With LDA, we obtain for MoGa2As4 (P-6m2, #187) a net magnetization of 0.0 μ_B/atom. With r²SCAN, we obtain for B2O3 (P61) a net magnetization of 0.0 μ_B/atom. With r²SCAN, we obtain for Sr2Mg10Hg2Pb7 (I4mm) a net magnetization of 0.0 μ_B/atom. Calculations on HfTiSbSe6 (P-1, #2) with r2SCAN+rVV10 yield a net magnetization of 0.0 μ_B/atom. Calculations on Bi2SiS5 (Pna2_1, #33) with r2SCAN+rVV10 yield a net magnetization of 0.0 μ_B/atom. With r²SCAN, we obtain for Ti2AuGa (P4_2/mmc, #131) a net magnetization of 0.0 μ_B/atom. With r2SCAN+rVV10, we obtain for IrMoO5 (P-1, #2) a net magnetization of 0.1 μ_B/atom. Calculations on BaLaNbO5 (P-1, #2) with r²SCAN yield a net magnetization of 0.0 μ_B/atom. Calculations on GeSe3 (C222_1, #20) with r2SCAN+rVV10 yield a net magnetization of 0.0 μ_B/atom. Calculations on CaMgTe2 (R-3m, #166) with r2SCAN+rVV10 yield a net magnetization of 0.0 μ_B/atom. Calculations on HfMoO4 (P4/mmm, #123) with r2SCAN+U yield a net magnetization of 0.0 μ_B/atom. Calculations on B24C3O2 (Cm, #8) with r2SCAN+rVV10 yield a net magnetization of 0.0 μ_B/atom.